DFT results

Task: estimate the r²SCAN result for fcc Cu(110) dosed at random with O to 8.3 atoms/nm² and then annealed (mean of 2 samples, 108 Å² surface cell) (remark: not checked against measurements).
Answer: k∥-conserving fraction of electron reflection 0.53 and interband reflection fraction for electrons 0.00

Q: What does HSE06 give for a Mnᵢ center in sapphire (aluminum oxide) (remark: a lower state may be missing; this method missed its lab check on levels)?
A: The zero-phonon transition energy for electron capture by the q = +4 defect is 7.23 eV, the relaxation energy for electron capture in charge state +4 is 1.10 eV, the mean phonon energy E_ph for capture of an electron by the +4 charge state is 93 meV, the lower bound on the HR factor for electron capture at charge +4 is 11.9, the classical electron capture barrier for charge state +4 is 8.54 eV and the PL peak position for radiative electron capture by the +4 charge state is 6.13 eV.

Q: What does spin-polarized r²SCAN+rVV10 on geometries relaxed without spin give for a shorted capacitor of polar (Pca21) Hf0.5Zr0.5O2 (111) between V-ended VN(111) electrodes (6 cation planes thick, ordered alloy, rock-salt VN strained to fit the film, abrupt single-domain model, polarization counted from cubic fluorite) (remark: the same calculation in r2SCAN+rVV10 missed its lab check; the electrode is strained by up to 6.9%; an electrode reconstructed; includes any change in the interface's bonding)?
A: The n-type SBH difference between polarization states (away from minus toward the electrode) is 0.06 eV.

Task: estimate the ωB97M(2) with measured sublimation enthalpies and rev-vdW-DF2's formation energy of the solid result for the reaction TaI5(g) + 13/4 SiH2I2(g) → TaSi2(s) + 5/4 SiI4(g) + 13/2 HI(g) (remark: the same calculation in ωB97M-V missed its lab check).
Answer: reaction enthalpy at 298 K 2.54 eV